DFT results

Task: estimate the r²SCAN result for AlGa5NP2As3 (Cm).
Answer: avg. NN distance (Ga) 2.211 Å and avg. NN distance (Al) 2.102 Å